Calculated properties

With r²SCAN, we obtain for U3O6F (space group P21/m) a magnetic moment per atom of 0.5 μB per atom.

Calculations on K3PrO3 (space group C2/m, monoclinic) with r²SCAN (remark: 4f moments left out) yield a magnetic moment per atom of 0.0 μB per atom.

With r²SCAN, we obtain for BaCuSi2O6 (space group P4/mmm, tetragonal) a magnetic moment per atom of 0.0 μB per atom.

Calculations on Lu2WO5 (space group C2/m) with r²SCAN yield a magnetic moment per atom of 0.0 μB per atom.

With r²SCAN, we obtain for YGa2 (space group P6/mmm, hexagonal) a magnetic moment per atom of 0.0 μB per atom.

With r²SCAN, we obtain for Cd4OF6 (space group P-42m, tetragonal) a magnetic moment per atom of 0.0 μB per atom.

Calculations on Rb3As7 (space group R-3, rhombohedral) with r2SCAN+rVV10 yield a magnetic moment per atom of 0.0 μB per atom.

Calculations on RbNbF6 (space group R3m, rhombohedral) with GGA-PBE yield a magnetic moment per atom of 0.0 μB per atom.

With r2SCAN+rVV10, we obtain for Hg3SiSe2F6 (space group P-3m1, trigonal) a magnetic moment per atom of 0.0 μB per atom.

With r2SCAN+rVV10, we obtain for CsAc2CuSe4 (space group P21/m) a magnetic moment per atom of 0.0 μB per atom.

With r2SCAN+rVV10, we obtain for OsF5 (space group C222_1, orthorhombic) a magnetic moment per atom of 0.0 μB per atom.

Calculations on HeZnTe (space group F-43m) with HSEsol yield a magnetic moment per atom of 0.0 μB per atom.

With r²SCAN, we obtain for KCaZr2F11 (space group P-1, triclinic) a magnetic moment per atom of 0.0 μB per atom.

With r²SCAN, we obtain for Lu3Pt5Sn2 (space group P6_3/mmc, hexagonal) a magnetic moment per atom of 0.0 μB per atom.

Calculations on Rb2LiBiBr6 (space group Fm-3m, cubic) with r2SCAN+rVV10 yield a magnetic moment per atom of 0.0 μB per atom.

With r²SCAN, we obtain for La3Re2N6 (space group I4/mmm, tetragonal) a magnetic moment per atom of 0.0 μB per atom.